Computed values

* CrPdAu$_2$ in P4/mmm: r²SCAN K$_0$ 149 GPa
* Mn$_3$FeNi$_2$ in P4/mmm: r²SCAN (remark: doubtful: it relaxed to a cell whose proportions differ from the given one's by over 8%) K$_0$ 133 GPa
* FeCd6 in Cmcm: MACE-MPA-0 (machine-learned potential) K$_0$ 50 GPa
* ordered K$_{2.5}$Li$_{0.5}$As in R$\bar{3}$m: MACE-MPA-0 (machine-learned potential) K$_0$ 15 GPa
* BeHgS$_2$ in I$\bar{4}$2d: MACE-MPA-0+D3(BJ) (machine-learned potential) K$_0$ 79 GPa
* MgGa$_2$Se$_2$Te$_2$ in C2: HSE06 K$_0$ 33 GPa
* tetragonal K2 O4 Rb1 Re1 in I-4: MACE-MPA-0 (machine-learned potential) K$_0$ 28 GPa
* CoNi$_4$ in I4/m: MEAM (force field) K$_0$ 194 GPa
* AuCuIn$_4$ in P4/mmm: SevenNet-l3i5 (machine-learned potential) K$_0$ 56 GPa
* MoPd2Ge3 in Pmc21: PBEsol K$_0$ 170 GPa
* BaCaAl$_4$O$_8$ in Pm: SevenNet-0+D3(BJ) (machine-learned potential) K$_0$ 133 GPa
* Lu2S2Te in Immm: PBEsol K$_0$ 51 GPa